We ran OFR2 on S-site P (P(S)) (site 3 of 6) in Sn3TiS6Te2 (#156) (1 of 24 replaced) and found that its electronic density of states near the Fermi level (within about 0.4 eV) is 0.232 states/eV per atom.

When a neutral Si vacancy defect (v(Si)) (next to 3 Hf and 3 Mo) in MoHf3C2Si2 (#156) (relative to the pure elements, supercell of 32 atoms) is calculated with GGA-PBEsol, the E_form is 2.47 eV.